First-principles data

1. initially clean Mo(211) after adsorption of 8.3 Br atoms per nm², 0.97 nm² cell: r²SCAN+rVV10 (remark: from a provisional projection; r2SCAN+rVV10's magnetism here may be an artefact) ⟨ICOHP⟩ of intact Mo–Mo back bonds, before modification, surface Mo sites taking up 2 added Br -2.58 eV, ⟨ICOHP⟩ of intact Mo–Mo backbonds, after modification, surface Mo with 2 added Br -2.30 eV